Simulation summary

r2SCAN meta-GGA gives Cr2Pd9Pt [P4/mmm] an unsigned on-site spin magnetic moment (Cr, w/ SOC) of 3.32 μ_B. r2SCAN meta-GGA predicts that SrCu5P3 [Cmcm] has an absorption cross section per unit volume of a small sphere in water from 400 to 700 nm of 13 μm²/μm³ and an absorption cross section per unit volume of a small sphere in water from 700 to 1350 nm of 11 μm²/μm³. r²SCAN+rVV10 shifted to the HSE06 gap gives Se [C2/m] a theoretical optical absorption onset relative to Eg of 0.32 eV, an optical absorption edge at 10 μm⁻¹ (direct transitions only) of 1.24 eV, an α at 589 nm (direct transitions only) of 67 per μm and a η_max of an ideal 0.5 μm thick solar cell (direct transitions only) of 21.3 %. r2SCAN meta-GGA predicts that Li4PbCrO6 [C2] has a magnetic moment per atom of 0.00 Bohr magnetons per atom. r²SCAN+U gives FrCoTiOF5 [Imma] a closest Ti–O contact distance of 1.86 Å, a closest Ti–F contact distance of 1.94 Å, a closest Co–F contact distance of 2.01 Å and a closest Fr–F contact distance of 3.16 Å. When CdSe (P63mc) is measured, the band gap is 1.75 eV (n-type). When CdSe (phase not stated) is measured, the band gap is 1.74 eV (bulk material). HSE06 hybrid DFT predicts that cadmium selenide [R3m] has a theoretical smallest direct gap of 1.56 eV, a theoretical band-gap energy (incl. SOC) of 1.43 eV and a theoretical smallest same-k valence-to-conduction gap with SOC of 1.43 eV. HSE06 hybrid DFT gives C16H12F4N2 [P21/c] a theoretical Eg of 4.23 eV. r2SCAN meta-GGA gives Ac3Al4Sn2 [C2/m] a ρλ along the worst axis of 43.2 ×10⁻¹⁶ Ω m².